Simulation summary

DFT (PBE) predicts that the (010) surface of MoPt2 (Immm) (7.9 Å film) has a density of states within about 0.2 eV of the Fermi level of 0.949 states/eV per atom.